Simulation summary

* Ir₃RhAl₄ in I4/mmm, No. 139: r2SCAN+SOC (remark: doubtful: it includes the strain energy of another functional's geometry) formation energy -1.05 eV per atom
* Co2V2O7 in C2/m: HSE06 shortest distance between two atoms 1.684 Å
* In₂VO₅ in Cmcm, No. 63, (001) face, film thickness 10.3 Å: r²SCAN largest spin moment on one atom 0.783 μB
* Zr2FeSi2 in C2/m, neutral Fe vacancy, 30-atom cell: HSE06 density of states within about 0.4 eV of the Fermi level 0.374 states/eV per atom
* Li₂UN₂ in P3̄m1, No. 164: HSE06 (remark: doubtful: it includes the strain energy of another functional's geometry) formation energy -1.12 eV per atom
* FrAgF₅ in C2/m, No. 12, (100) face, film thickness 4.4 Å: HSE06 (remark: doubtful: it includes the strain energy of another functional's geometry) surface energy 0.06 J/m²
* BaScAs in P4/nmm, No. 129, antimony on the arsenic site (Sb_As), 1 of 8 replaced: PBEsol substitution energy 0.54 eV
* HfPt8 in I4/mmm, neutral Pt vacancy (next to 1 Hf and 11 Pt), 27-atom cell: PBEsol density of states within about 0.4 eV of the Fermi level 0.846 states/eV per atom
* BaSr₃S₄ in P6₃/mmc, No. 194: MACE-MPA-0 (machine-learned potential) bulk modulus 45 GPa
* wolframite-type magnesium molybdate, (110) face, film thickness 7.2 Å: r2SCAN+rVV10 electron affinity 4.26 eV
* MgCoO3 in R-3, (0001) surface, 4.5 Å film: r²SCAN mean distance to the nearest neighbour 1.862 Å, distance between the film's outermost nuclei 3.020 Å, shortest distance between two atoms 1.852 Å
* TiAu₄ in C2/m, No. 12, lithium on the titanium site (Li_Ti), 1 of 6 replaced: PBEsol density of states within about 0.4 eV of the Fermi level 0.384 states/eV per atom